Computed values

When a S–Zr defect pair (S_N–Zr_Al) in 2H-aluminium nitride (charge -1, spin 1/2, about C1 symmetry, nucleus: Al with 4 N at 1.82 to 1.91 Å, 3.12 Å from the atom with the most spin) is calculated with HSE06 hybrid DFT (remark: the ground state is unsure; the isotropic part lacks core polarization), the isotropic hyperfine parameter a for ²⁷Al is 7.81 MHz and the ²⁷Al anisotropic hyperfine constant b (A∥ = a + 2b) is 1.03 MHz.